We ran GGA-PBEsol on an In-on-Ge substitution in L12 Ni3Ge (1 in every 8 substituted) and found that its energy of substitution is 1.24 eV. We ran rVV10 on a Sb-on-Te substitution (site 1 of 3) in V2Mo2S5Te3 (space group P3m1) (1 in every 9 substituted) and found that its energy of substitution is 0.65 eV. We ran GGA-PBEsol on a Mn-on-Ti substitution (site 2 of 3) in intermetallic Ti5Ru6Zn (space group C2/m) (1 in every 10 substituted) and found that its energy of substitution is 1.67 eV. We ran WC on B substituting for C (next to 5 Ti and 1 Zr) in TiZrCN (space group P4mm) (1 in 8) (remark: doubtful: it includes the strain energy of another functional's geometry) and found that its energy of substitution is 0.82 eV. We ran r²SCAN on Se substituting for As (4-fold site) in CdAs4 (space group P21/c) (1 in 24) and found that its energy of substitution is 0.30 eV. We ran GGA-PBEsol on a Zr-on-Ti substitution in intermetallic TiCoAl (space group I4mm) (1 in every 9 substituted) and found that its energy of substitution is 0.32 eV. We ran r²SCAN on an Y-on-La substitution in intermetallic LaNi2In (space group P63/mmc) (1 in every 8 substituted) and found that its energy of substitution is -0.01 eV. We ran PET-MAD-S 1.6 (machine-learned potential) on a B-on-Zn substitution (site 2 of 4) in mercury zinc telluride Hg3Zn4Te7 (space group P1) (1 in every 8 substituted) and found that its energy of substitution is 2.80 eV. When a Pt-on-Ir substitution (site 1 of 2) in iridium silicide Ir2Si (space group Pnma) (1 in every 16 substituted) is calculated with optB88-vdW (remark: doubtful: it includes the strain energy of another functional's geometry), the energy of substitution is -0.02 eV. When Ca substituting for Sr in infinite-layer SrCuO2 (space group P4/mmm) (1 in 8) is calculated with SevenNet-0 (machine-learned potential), the energy of substitution is -0.14 eV. We ran HSE06 on Au substituting for Pt in PtAl5 (space group I4/mcm) (1 in 4) (remark: doubtful: it includes the strain energy of another functional's geometry) and found that its energy of substitution is 2.44 eV. We ran LDA on Br substituting for S (site 4 of 4) in Ta2CuS4 (space group P3m1) (1 in 16) (remark: doubtful: it includes the strain energy of another functional's geometry) and found that its energy of substitution is 0.94 eV.